Simulation summary

B2GP-PLYP-D3(BJ)//ωB97X-D3(BJ) run on reaction HfO(OH)2(g) + e⁻ → Hf(OH)2⁻(g) + O(g) (remark: not checked against measurements) finished: thermodynamic energy threshold E_thr at 0 K = 6.80 eV
PBE0-D3(BJ)//ωB97X-D3(BJ) run on gas-phase dissociative ionization e⁻ + GaMe(NMe2)2 → GaMe(NMe2)⁺ + NMe2 + 2 e⁻ (remark: not checked against measurements) finished: thermodynamic energy threshold E_thr at 0 K = 9.14 eV
ωB97M-V//ωB97X-D3(BJ) run on gas-phase dissociative electron attachment e⁻ + ZrMe3 → ZrMe2 + CH3⁻ (remark: not checked against measurements; a ground state's spin is unsure) finished: thermodynamic energy threshold E_thr at 0 K = 3.17 eV
B2GP-PLYP-D3(BJ)//ωB97X-D3(BJ) run on gas-phase dissociative electron attachment e⁻ + W(NtBu)2(NMe2) → W(NtBu)2⁻ + NMe2 (remark: not checked against measurements) finished: thermodynamic energy threshold E_thr at 0 K = 2.88 eV